BaCu2Al3 (Cmcm), neutral Cu vacancy, 24-atom cell by r2SCAN => average outward breathing displacement of the defect's nearest neighbours -0.027 angstrom, maximum atomic displacement in the host lattice 0.064 angstrom
Sc4AlInN6 (Cmmm) by r2SCAN => volume 11 Å3/atom
antiperovskite MgCo3C (Pm-3m), indium dopant on a magnesium site, 12.5% In by r2SCAN => density of electronic states g(E) within roughly 0.4 eV on either side of the Fermi level 0.838 states/eV per atom, spin polarization near the Fermi level -26.53 %, total spin magnetic moment of the cell 22.34 Bohr magnetons, largest single-site spin moment (m_max) 1.057 Bohr magnetons
YSc2N3 (Cmcm), (100) surface, 17.1 Å film by PBEsol => E_surf 1.6 J m-2
K3CaHP2O8 (C2/m) by r2SCAN => a-axis length 9.878 angstrom, cell length b 5.726 angstrom, unit cell dimension c 7.395 angstrom
YCo4Sn6(001) surface (I-42m), 13.9 Å film by PET-OMat-S (machine-learned potential) => E_surf 0.9 J m-2
Hf6GaBi2 (P-62m), (10-10) surface, 6.6 Å film by r2SCAN => E_surf 1.4 J m-2
AuSnAs, slab cut parallel to the (11-20) plane, about 8 Å thick (on the ordered crystal's own axes), with Hg for the outermost Au by HLE17 => density of electronic states g(E) within roughly 0.2 eV on either side of the Fermi level 0.392 states/eV per atom
nickel trifluoride, slab cut parallel to the (11-20) plane, about 10 Å thick by WC => calculated VBM–CBM gap 0.0 eV
NiCuAl2(110) surface (Fm-3m), 10.3 Å film by PBEsol => E_vac − EF 4.7 eV
Ir3S8 (R-3), nitrogen dopant on a sulfur site (3-fold site), 1 in 24 by r2SCAN => a-axis length 7.947 angstrom, unit cell dimension c 9.880 angstrom, average distance from the dopant site to its 3 nearest neighbors 2.046 angstrom, change in average atomic volume -2.182 %
ScPdP(010) surface (Pnma), 7.6 Å film by HSE06 (remark: doubtful: it includes the strain energy of another functional's geometry) => E_surf 1.8 J m-2
La2SeF2Cl2 (R-3m) by DD-PBE0 => calculated largest spacing between adjacent energy levels near the Fermi level 4.394 eV, calculated gap between the highest occupied and lowest unoccupied levels 4.394 eV
TaRhP (Pnma), antimony dopant on a phosphorus site, 1 in 8 by r2SCAN => substitution energy 2.3 eV
CuAs2Se (P3m1), iron dopant on a copper site, 1 in 9 by rVV10 => density of electronic states g(E) within roughly 0.4 eV on either side of the Fermi level 0.481 states/eV per atom, spin polarization near the Fermi level 2.27 %, total spin magnetic moment of the cell 2.984 Bohr magnetons, largest single-site spin moment (m_max) 2.659 Bohr magnetons
SrCaSb (I4/mmm), lead dopant on an antimony site, 1 in 10 by HSE06 => calculated largest spacing between adjacent energy levels near the Fermi level 0.476 eV, calculated gap between the highest occupied and lowest unoccupied levels 0.000 eV, total spin magnetic moment of the cell 1 Bohr magnetons, largest single-site spin moment (m_max) 0.032 Bohr magnetons
TaSiTe (P4/nmm), neutral silicon on the tellurium site, 24-atom cell by r2SCAN+rVV10 => density of electronic states g(E) within roughly 0.4 eV on either side of the Fermi level 0.415 states/eV per atom
Sn4C2PSe (Amm2) by PBEsol => calculated VBM–CBM gap 0.0 eV
RbAgS3(001) surface (C2/c), 10.5 Å film by LDA => electron affinity 2.9 eV
Pb16Sn8S19BrSe4 (Cm) by LDA => calculated gap between the highest occupied and lowest unoccupied levels 0.000 eV
SrPtH4 (Immm), gold dopant on a platinum site, 1 in 6 by PET-OMat-S (machine-learned potential) => substitution energy 1.4 eV
Sr2PdNi3Sn4 (P-4m2), neutral tin vacancy (site 2 of 3), 30-atom cell by r2SCAN+rVV10 => density of electronic states g(E) within roughly 0.4 eV on either side of the Fermi level 0.655 states/eV per atom
LaYAgCu, slab cut parallel to the (110) plane, about 8 Å thick, with Cd for the outermost Ag by LDA => E_vac − EF 3.5 eV
Co2Pd2Ni(11-20) surface (R3m), 6.5 Å film by r2SCAN (remark: doubtful: it includes the strain energy of another functional's geometry) => E_surf 1.8 J m-2